First-principles data

crystal & space group & theory & longitudinal sound velocity v$_l$ (polycrystalline) [km/s] & transverse sound velocity v$_t$ of the polycrystalline aggregate [km/s] & Debye temperature from elastic wave velocities [K] \\
\hline
CdZn$_3$O$_8$ & #148 & PBEsol & 6.158 & 3.112 & 478.2 \\
In2MnZnF6 & Fm-3m & MACE-MPA-0 (machine-learned potential) & 4.587 & 2.360 & 315.1 \\
MnGaAl2 & I4/mmm & PBEsol & 6.323 & 3.680 & 507.5 \\
cubic cesium potassium antimonide & - & PET-OMAD-S (machine-learned potential) & 2.688 & 1.600 & 155.7 \\